Crystal & Space group & Case & Functional & Remark & Result \\
\hline
Ca$_{4}$Pt$_{3}$Ag & R$\bar{3}$m & - & N12 & - & average DOS within approximately ±0.4 eV of the Fermi level 0.317 states/eV per atom \\
Pd3Ag7 & P-1 & Pt substituting for Ag (site 3 of 4), 1 in 21 & r2SCAN-L & - & average DOS within approximately ±0.4 eV of the Fermi level 0.308 states/eV per atom \\
Mg2In9Ga & P4/mmm & Sn substituting for In (site 1 of 4), 5.56% Sn & OFR2 & - & average DOS within approximately ±0.4 eV of the Fermi level 0.431 states/eV per atom \\
MoCo$_{4}$Pt & F$\bar{4}$3m & substitutional Fe impurity at the Mo site (Fe$_\text{Mo}$), 1 in 4 & GGA-PBEsol & - & average DOS within approximately ±0.4 eV of the Fermi level 1.435 states/eV per atom; spin polarization near E$_{F}$ -47.25 %; total spin moment m$_{s}$ of the cell 23.31 μ_B; highest spin moment of any atom 2.958 μ_B \\
corundum-type V2O3 & R-3c & Mg substituting for V, 25% Mg & r2SCAN+SOC & - & average DOS within approximately ±0.4 eV of the Fermi level 0.463 states/eV per atom; total spin moment m$_{s}$ of the cell 4.999 μ_B; highest spin moment of any atom 1.671 μ_B; maximum absolute local orbital moment 0.035 μ_B \\
Mo$_{6}$PtAl & P$\bar{4}$m2 & - & vdW-DF-C09 & - & average DOS within approximately ±0.4 eV of the Fermi level 0.765 states/eV per atom \\
Y$_{3}$Ru$_{3}$Ga$_{8}$ & C2/m & substitutional Fe impurity at the Ru site (Fe$_\text{Ru}$) (4-fold site), 1 in 6 & GGA-PBEsol & - & average DOS within approximately ±0.4 eV of the Fermi level 0.584 states/eV per atom; spin polarization near E$_{F}$ -11.77 %; total spin moment m$_{s}$ of the cell 2.318 μ_B; highest spin moment of any atom 2.233 μ_B \\
gamma-pentaniobium trisilicide & - & substitutional Bi impurity at the Si site (Bi$_\text{Si}$), 8.33% Bi & GGA-PBEsol & doubtful: the average over energy may be far from the value at the Fermi level itself, and can even change the other way & average DOS within approximately ±0.4 eV of the Fermi level 0.624 states/eV per atom \\
MoWFe$_{6}$Si$_{4}$ & I4/mmm & - & AM05 & - & average DOS within approximately ±0.4 eV of the Fermi level 0.637 states/eV per atom \\
Sc8Sn4S15N & I4/mmm & - & GGA-PBEsol & doubtful: the average over energy may be far from the value at the Fermi level itself, and can even change the other way & average DOS within approximately ±0.4 eV of the Fermi level 0.290 states/eV per atom \\
La$_{4}$Ni$_{3}$Pt$_{3}$Mn$_{2}$Si$_{8}$ & C2 & - & DFT-LDA & - & average DOS within approximately ±0.4 eV of the Fermi level 0.587 states/eV per atom; spin polarization near E$_{F}$ -1.96 %; highest spin moment of any atom 2.453 μ_B \\
Mg3Y3Rh2Zn & P31m & - & r2SCAN meta-GGA & - & average DOS within approximately ±0.4 eV of the Fermi level 0.627 states/eV per atom \\
AgCu$_{4}$Bi & F$\bar{4}$3m & substitutional Mg impurity at the Ag site (Mg$_\text{Ag}$), 1 in 4 & HSE03 & doubtful & average DOS within approximately ±0.4 eV of the Fermi level 0.227 states/eV per atom \\
W (tungsten) & - & Y on a lattice site (Y$_\text{W}$), 1 in 32 & v2-sregTM & - & average DOS within approximately ±0.4 eV of the Fermi level 0.425 states/eV per atom \\
AuAg$_{14}$Bi & Amm2 & neutral Ag vacancy (V$_\text{Ag}$) (site 5 of 7), 32-atom cell & r2SCAN-L & - & average DOS within approximately ±0.4 eV of the Fermi level 0.302 states/eV per atom \\
NaBa$_{3}$Ru$_{2}$O$_{9}$ & P$\bar{3}$m1 & neutral Na self-interstitial (Na$_\text{i}$), 30-atom cell & r2SCAN+SOC & - & average DOS within approximately ±0.4 eV of the Fermi level 0.575 states/eV per atom \\
Sr3Ti2O6 & I4/mmm & N substituting for O (next to 1 Ti), 8.33% N & r2SCAN meta-GGA & - & average DOS within approximately ±0.4 eV of the Fermi level 0.307 states/eV per atom \\
CrAl$_{5}$ & C2/c & substitutional Mo impurity at the Cr site (Mo$_\text{Cr}$), 1 in 6 & DFT-LDA & - & average DOS within approximately ±0.4 eV of the Fermi level 0.354 states/eV per atom \\
TaPt2SSe5 & P3m1 & neutral Se vacancy (site 5 of 5), 36-atom cell & HSE06+D3(BJ) & - & average DOS within approximately ±0.4 eV of the Fermi level 0.222 states/eV per atom \\
MoWIn2O8 & P-1 & - & r2SCAN-L & - & average DOS within approximately ±0.4 eV of the Fermi level 0.158 states/eV per atom; spin polarization near E$_{F}$ 56.37 %; highest spin moment of any atom 1.535 μ_B \\
SnPtTa$_{4}$S$_{12}$ & P$\bar{1}$ & - & SOGGA & - & average DOS within approximately ±0.4 eV of the Fermi level 0.215 states/eV per atom \\
Nb$_{2}$IrCo$_{3}$ & P6$_{3}$/mmc & - & GGA-PBEsol & - & average DOS within approximately ±0.4 eV of the Fermi level 1.298 states/eV per atom; G$_{VRH}$ 100.4 GPa; isotropic Young's modulus in the Voigt–Reuss–Hill (VRH) scheme 268.4 GPa; elastic stiffness coefficient c$_{11}$ 453.3 GPa; elastic stiffness coefficient c$_{12}$ 196.8 GPa; elastic stiffness coefficient c$_{13}$ 185.8 GPa \\
Sr$_{2}$RuCoO$_{6}$ & C2/m & - & WC & - & average DOS within approximately ±0.4 eV of the Fermi level 0.653 states/eV per atom; spin polarization near E$_{F}$ 9.51 %; highest spin moment of any atom 2.571 μ_B \\
Al$_{4}$Ta$_{2}$C$_{5}$ & C2/m & neutral C vacancy (V$_\text{C}$) (next to 4 Al), 33-atom cell & rev-vdW-DF2 & - & average DOS within approximately ±0.4 eV of the Fermi level 0.131 states/eV per atom \\